Computed values

Formula; Symmetry; Case; Functional; Calculated E_gap [eV]
GaBAsP; R3m; +1.5% strain applied along the [1-100] axis; GW (G0W0@PBE); 1.32